gaseous GeCl3(Me-amd), name: trichloro(N,N'-dimethylacetamidinato)germane
functional: ωB97X-D3(BJ)
minimum Ge–Cl distance between central atom and ligand: 2.149 Å
maximum centre-to-ligand Ge–Cl distance: 2.190 Å
minimum Ge–N distance between central atom and ligand: 1.898 Å
maximum centre-to-ligand Ge–N distance: 2.084 Å
smallest chlorine–germanium–chlorine angle: 98 deg
widest Cl–Ge–Cl angle: 114 deg

gaseous GeCl3(NH2)⁺, doublet, cation of: aminotrichlorogermane
functional: ωB97X-D3(BJ)
minimum Ge–Cl distance between central atom and ligand: 2.071 Å
maximum centre-to-ligand Ge–Cl distance: 2.077 Å
Ge–N distance: 1.980 Å
chlorine–germanium–chlorine angle: 116 deg
smallest Cl–Ge–N bond angle: 99 deg
largest Cl–Ge–N bond angle: 103 deg

gaseous GeCl3(NHtBu)⁻, doublet, anion of: (tert-butylamino)trichlorogermane
functional: ωB97X-D3(BJ)
minimum Ge–Cl distance between central atom and ligand: 2.248 Å
maximum centre-to-ligand Ge–Cl distance: 2.392 Å
Ge–N distance: 1.834 Å
smallest chlorine–germanium–chlorine angle: 99 deg
widest Cl–Ge–Cl angle: 150 deg
smallest Cl–Ge–N bond angle: 91 deg

gaseous GeCl4(NHMe2)
functional: PBE0-D3(BJ)
shortest Ge-Cl distance, centre to ligand: 2.166 Å
longest Ge-Cl bond length, centre to ligand: 2.189 Å
d_Ge-N (central atom-ligand bond): 2.244 Å
intrinsic atomic orbital charge on the central Ge: 1.01 e
q_Bader(Ge), central atom: 1.99 e

gaseous GeCl4(NH3)⁺, doublet, in loosely held pieces, cation of: amminetetrachlorogermanium
functional: ωB97X-D3(BJ)
remark: DFT may falsely share the charge between the ion's pieces
closest Ge-Cl distance: 2.075 Å
Ge–N distance: 3.680 Å

gaseous GeCl3(StBu)
functional: PBE0-D3(BJ)
shortest Ge-Cl distance, centre to ligand: 2.127 Å
longest Ge-Cl bond length, centre to ligand: 2.139 Å
d_Ge-S (central atom-ligand bond): 2.174 Å
intrinsic atomic orbital charge on the central Ge: 0.92 e
q_Bader(Ge), central atom: 1.82 e

gaseous GeCl3(OtBu)⁺, doublet, cation of: (tert-butoxy)trichlorogermane
functional: ωB97X-D3(BJ)
remark: the ion is at best metastable
minimum Ge–Cl distance between central atom and ligand: 2.072 Å
maximum centre-to-ligand Ge–Cl distance: 2.084 Å
Ge–O distance: 1.860 Å
smallest chlorine–germanium–chlorine angle: 114 deg
widest Cl–Ge–Cl angle: 115 deg
smallest Cl–Ge–O bond angle: 102 deg

gaseous GeCl2(SMe2)⁻, doublet, in loosely held pieces, anion of: dichloro(dimethyl sulfide)germanium
functional: ωB97X-D3(BJ)
closest Ge-Cl distance: 2.317 Å
Ge–S distance: 5.340 Å